Calculated properties

one H2 molecule on free-standing graphene with a divacancy, permeation TS by r2SCAN+rVV10 (remark: the molecule can also react with the sheet) -> average in-plane displacement of the opening's nearest atoms away from the guest 0.09 Å
one molecule of HCl on a pristine free-standing double layer of hexagonal SiO2, at its minimum within the opening by r2SCAN+rVV10 -> Δr_O, mean in-plane displacement of the nearest O atoms away from the guest -0.01 Å, Δr_Si, mean in-plane displacement of the nearest Si atoms away from the guest 0.02 Å